Simulation summary

Q: What does r²SCAN give for Mg2AlCr3S8 (space group R-3m)?
A: The pressure coefficient of the band gap dE_g/dP is 8.5 meV/GPa, the calculated bandgap volume deformation potential αV is -0.75 eV, the calculated slope of the minimum direct gap vs. ln(V/V0) is -0.48 eV, the d ln μ/d ln V of the magnetic moment μ is 0.36 and the hydrostatic bulk modulus is 88.0 GPa.

Q: What does r²SCAN give for Sr2MgMoO6 (space group P21/c)?
A: The pressure coefficient of the band gap dE_g/dP is 6.3 meV/GPa, the calculated bandgap volume deformation potential αV is -0.90 eV, the calculated slope of the minimum direct gap vs. ln(V/V0) is -0.94 eV and the hydrostatic bulk modulus is 142 GPa.